{"formula": "Si(001)-(2×1):H with non-rebonded SB steps", "case": "reaction SnCl4(g) + H* → SnCl3* + HCl(g) (exchange with a surface group; the two bonds swap partners) at a surface Si atom at a step's edge, 4.73 nm² supercell", "xc": "transition-state theory on r²SCAN+rVV10", "remark": "not checked against measurements", "log10 of the gas-surface reaction rate in s⁻¹ per free site at a reactant gas pressure of 1 Torr and 400 °C": -7.3, "log10 of the gas-surface reaction rate in s⁻¹ per free site at a reactant gas pressure of 1 Torr and 600 °C": -5.1, "log10 of the gas-surface reaction rate in s⁻¹ per free site at a reactant gas pressure of 1 Torr and 800 °C": -3.6, "log10 of the gas-surface reaction rate in s⁻¹ per free site at a reactant gas pressure of 1 Torr and 1000 °C": -2.5, "log10 of the rate coefficient in s⁻¹ for crossing the barrier out of the adsorbed state at 400 °C": 1.6, "log10 of the rate coefficient in s⁻¹ for crossing the barrier out of the adsorbed state at 600 °C": 4.2}
{"formula": "α-cristobalite SiO2(101) with 4.9 single silanols per nm²", "case": "reaction O-SiH(NMe2)2* + O3 → O-Si(NMe2)2(OOOH)* (oxidant's insertion; following O-H* + SiH(NMe2)3 → O-SiH(NMe2)2* + HNMe2; the grafted Si is bonded to one O of the surface), 1.63 nm² cell", "xc": "transition-state theory on rev-vdW-DF2//r²SCAN+rVV10", "remark": "not checked against measurements; one determinant describes ozone poorly", "log10 of the gas-surface reaction rate in s⁻¹ per free site at a reactant gas pressure of 1 Torr and 100 °C": 4.6, "log10 of the gas-surface reaction rate in s⁻¹ per free site at a reactant gas pressure of 1 Torr and 200 °C": 4.2, "log10 of the gas-surface reaction rate in s⁻¹ per free site at a reactant gas pressure of 1 Torr and 300 °C": 3.9, "log10 of the gas-surface reaction rate in s⁻¹ per free site at a reactant gas pressure of 1 Torr and 400 °C": 3.8, "log10 of the rate coefficient in s⁻¹ for crossing the barrier out of the adsorbed state at 100 °C": 8.5, "log10 of the rate coefficient in s⁻¹ for crossing the barrier out of the adsorbed state at 200 °C": 9.7}